a-SiO$_{2}$ (4.1 OH/nm²), etch step (*O)3SiF + PF5(g) → (*O)2SiF2 + *OPF4 (PF5 breaking the Si-O back bond), site: Si, initial bonds: F 1.56 Å, O 1.61 Å, O 1.62 Å, O 1.63 Å, bond broken: 1.61 Å, cell area: 1.45 nm² / r²SCAN+rVV10 (remark: one patch of a glass that a learned potential made; one site of one small amorphous model; the surface is metastable, as it has a lower form; so low a frequency is only rough) / lower bound on the transition state's imaginary frequency: 47 cm-1